Calculated properties

| Compound | Case | Method | Remark | Result |
|---|---|---|---|---|
| amorphous phase of In-Ga-Zn-O with 3:1:1 cation stoichiometry | In atom (with a share of the trapped electrons; neighbours O at 2.12, 2.23, 2.25 and 2.28 Å; H at 2.03 Å; nearest metal Ga at 2.76 Å; 1.98 Å from the defect) at an O vacancy holding one H (charge -1; as H on metal; the missing O was bonded to 3 In and 1 Ga; nearest metals Ga at 1.4 Å, In at 2.0 Å, In at 2.5 Å, In at 3.6 Å and Ga at 3.9 Å) | HSE06 ΔSCF on r²SCAN geometries | not checked against measurements; a learned potential made the glass; metals trap two of the electrons, and in HSE06 such forms are almost never as stable as charge +1; without the cell's charged background, about 0.2 eV higher per unit of positive charge | core-level In 3d binding-energy shift (relative to its element's mean in the defect-free film) -0.24 eV |
| amorphous phase of In-Ga-Zn-O with 4:2:3 cation stoichiometry | In atom (with a share of the trapped electrons; neighbours O at 2.12, 2.16, 2.18 and 2.20 Å; nearest metal In at 3.09 Å; 2.07 Å from the defect) at an O vacancy (charge 0; the missing O was bonded to 3 In and 1 Zn; nearest metals In at 1.7 Å, In at 2.1 Å, Zn at 2.4 Å, In at 2.7 Å and Zn at 3.1 Å) | HSE06 ΔSCF on r²SCAN geometries | not checked against measurements; a learned potential made the glass; it may ionize in a larger cell | core-level In 3d binding-energy shift (relative to its element's mean in the defect-free film) -0.83 eV |
| amorphous InGaZnO4 of low density (5.24 g/cm³) | In atom (with a share of the trapped electrons; neighbours O at 2.14, 2.18, 2.22 and 2.47 Å; nearest metal In at 2.93 Å; 1.75 Å from the defect) at an O vacancy (charge 0; the missing O was bonded to 2 In and 1 Zn; nearest metals In at 1.6 Å, In at 1.7 Å, Zn at 2.2 Å, Ga at 3.2 Å and Zn at 3.3 Å) | r²SCAN ΔSCF | not checked against measurements; a learned potential made the glass | core-level In 3d binding-energy shift (relative to its element's mean in the defect-free film) -0.28 eV |
| a-HfO2-coated a-In2O3 | In atom (bonded to 4 O at 2.07 to 2.42 Å and 1 N at 2.10 Å; bonded to the added N; 2.3 Å into the amorphous In2O3 from the interface) at an O vacancy with added NH (charge 0; 1.0 Å into the amorphous In2O3 from the interface) in a stack | r²SCAN ΔSCF on HSE06 geometries | atoms' shifts narrowly missed their lab check; one small model of the interface | core-level In 3d binding-energy shift (relative to the same atom without the defect) -0.14 eV |